First-principles data

According to PET-OMAD-S (machine-learned potential), hexagonal titanium orthosilicate (TiSiO4) (P-6m2, #187) has a lowest optical phonon frequency at Γ (imaginary shown as negative) of 10.65 1/cm.